DFT results

Fe2YLuLi2H12 (No. 216) / r²SCAN / net magnetization: 0.0 μB per atom
Ba3SiO5 (I4/mcm) / r2SCAN, of the electrons alone, at long wavelengths / optical birefringence: 0.011 / optical refractive index: 1.885
gamma-dinickel orthosilicate, temperature: 300 / r2SCAN+U / four-phonon scattering fraction for heat-carrying modes at 300 K from the Boltzmann transport equation with r2SCAN+U: 3.1 % / Λ_50 (r2SCAN+U phonon BTE, 300 K): 128.0 nm / r2SCAN+U isotope effect P = κ_pure/κ_nat − 1 on the lattice thermal conductivity at 300 K: 2.7 %
FeGa2N3 (Pmn21) / Meep, on r2SCAN with the gap of HSE06 / WGP extinction ratio at λ = 193 nm: 26.1 dB / transmittance of the wire-grid polarizer at 193 nm: 33 %
Ga2GeTe (No. 122) / r²SCAN / shear modulus G: 33 GPa / elastic modulus: 83 GPa
Al3MgSiP5 (No. 20) / r2SCAN+rVV10 / incompressibility: 88 GPa
LaBa2As2Cl (No. 164) / HSE06 / ΔH_f: -1.8 eV per atom
ordered NiTa0.25Nb0.75SbO6 (No. 3), gap: HSE06, wavelength: 193, period: 100, width: 30, height: 150 / r2SCAN+U with the gap of HSE06, with independent particles / optical constant n of the film at a wavelength of 193 nm: 2.30 / k_film(193 nm): 1.20
VMg4O5 (No. 164) / r2SCAN+U / maximum magnetic moment on an individual atom: 2.20 μB / saturation magnetization: 0.00 T / energy by which FM order is favored over the best competing order: -266 meV per magnetic atom
Mo4O11F (No. 7), gap: HSE06, wavelength: 248, period: 100, width: 30, height: 150 / r2SCAN+U with the gap of HSE06, with independent particles / optical constant n of the film at a wavelength of 248 nm: 2.36 / k_film(248 nm): 1.69
vanadium(II) oxide (No. 63) / r2SCAN+U / maximum magnetic moment on an individual atom: 2.15 μB / saturation magnetization: 0.00 T / energy by which FM order is favored over the best competing order: -423.3 meV per magnetic atom
Bi3LaPbSi3O13 (No. 173), temperature: 300 / Boltzmann equation in r2SCAN / orientation-averaged phonon thermal conductivity at 300 K from r²SCAN Boltzmann transport calculations: 1.00 W/m·K / lowest principal lattice thermal conductivity at 300 K from the phonon Boltzmann equation with r2SCAN force constants: 0.88 W/m·K / anisotropy factor κ_lat(max)/κ_lat(min) at T = 300 K from the BTE with the r2SCAN meta-GGA: 1.19 / average frequency-normalised phonon broadening at 300 K at the r2SCAN level: 6.3 % / off-diagonal share of κ_lat at 300 K with the r2SCAN meta-GGA: 57 %
HfK2O3 (No. 36) / r²SCAN / cell volume per atom: 18 Å^3/atom
Sn8LiRb4TeBr3Cl16 (No. 1) / HSEsol / net magnetization: 0.0 μB per atom
K2Rb2Cs2O (No. 142) / r²SCAN / cell volume per atom: 66 Å^3/atom
ReMo5LuSe2S6 (No. 1) / r²SCAN / mass per unit volume: 6.90 g/cm^3 / E_hull (compound itself excluded from the hull): 2 meV/atom / cohesive energy: 5.17 eV per atom
Al2SiC (R3m) / r²SCAN / ΔH_f: 0.0 eV per atom
RbBa4Zr4N8F (I4/mmm) / r²SCAN / ΔH_f: -1.7 eV per atom
Pd2Rh2Ba5Ge4H5F (No. 119) / r²SCAN / ω_p,mid/ω_p,min: 10.7
HfBaTe3 (No. 62) / r2SCAN+rVV10 / shear modulus G: 26 GPa / elastic modulus: 65 GPa
ScPSe4 (P21) / HSE06 / ΔH_f: -0.9 eV per atom
Cu5NaS3 (No. 182) / r2SCAN+rVV10 / net magnetization: 0.0 μB per atom
Al2GaZnRbP4 (No. 160), temperature: 300 / Boltzmann equation in PET-MAD, on a structure that the potential relaxed and DFT didn't / Tr(κ_L)/3 at 300 K (BTE, ML interatomic potential): 8.89 W/m·K / κ_L along the highest-κ_L direction (BTE, MLIP, 300 K): 12.50 W/m·K / lattice contribution to the thermal conductivity at 300 K, minimized over direction (Boltzmann equation, ML interatomic potential): 1.69 W/m·K / anisotropy factor κ_lat(max)/κ_lat(min) at T = 300 K from the BTE with MLIP force constants: 7.41 / average lattice thermal conductivity without isotope scattering at 300 K from the Boltzmann transport equation with a machine-learned interatomic potential: 9.08 W/m·K / average fractional linewidth Γ/ω at T = 300 K from the phonon BTE with an ML potential: 0.94 %
ZnYLiAs2 (No. 156) / r²SCAN / cell volume per atom: 20 Å^3/atom